Simulation summary

SevenNet-0 (machine-learned potential) predicts that V6PbGe [P-6m2] has a heat of formation of 0.06 eV per atom.
SevenNet-l3i5 (machine-learned potential) gives PbZrCO [P3m1] (remark: doubtful: it includes the strain energy of another functional's geometry) a heat of formation of -0.70 eV per atom.
PET-OMAD-S (machine-learned potential) predicts that TiGaAl [I41md] has a heat of formation of -0.48 eV per atom.
PBEsol+D3 predicts that B4N3P [P-6m2] (remark: doubtful: it includes the strain energy of another functional's geometry) has a heat of formation of -0.38 eV per atom.